Simulation summary

r²SCAN+rVV10 with HSE06 band edges predicts that magnesium antimonate (001) covered by palladium(111) (remark: this method failed a lab check: a barrier's change between two metals on one substrate) has an n-SBH of 1.11 eV and a p-SBH of 2.16 eV.
r²SCAN+rVV10 with HSE06 band edges predicts that rhombohedral alumina(01-12) covered by aluminum(111), fit 4 (remark: this method failed a lab check: a barrier's change between two metals on one substrate) has an n-SBH of 3.02 eV and a p-SBH of 5.17 eV. When Al on Al2O3 is measured, the Schottky barrier for electrons is 1.42 eV (film, lower-barrier electrode of Al-Al2O3-Al tunnel structure, oxide 20-40 A, under bias, no image-force correction, internal photoemission).
r²SCAN+rVV10 with HSE06 band edges predicts that a rhodium(001)/α-cristobalite-structured silica(001) stack has an n-SBH of 3.81 eV.
r²SCAN+rVV10 with HSE06 band edges gives cubic zinc sulfide (110) covered by Pd4Se(100) (remark: this method failed a lab check: a barrier's change between two metals on one substrate) an n-SBH of 1.69 eV and a p-SBH of 1.71 eV.
r²SCAN+rVV10 with HSE06 band edges gives rubidium iodate (11-20) covered by ZrRu(110) (remark: this method failed a lab check: a barrier's change between two metals on one substrate) an n-SBH of 0.100 eV and a p-SBH of 3.49 eV.
r²SCAN+rVV10 with HSE06 band edges gives a ruthenium(0001)/SnO2-ended barium stannate (001) stack an n-SBH of -0.113 eV.
r²SCAN+rVV10 with HSE06 band edges gives Pnma Co2Si(001) on Pmn21 Cu3AsS4(010) (remark: this method failed a lab check: a barrier's change between two metals on one substrate) an n-SBH of 0.485 eV and a p-SBH of 0.484 eV.
r²SCAN+rVV10 with HSE06 band edges predicts that magnesium oxide (100) covered by lead(111) (remark: this method failed a lab check: a barrier's change between two metals on one substrate) has an n-SBH of 3.38 eV and a p-SBH of 3.31 eV.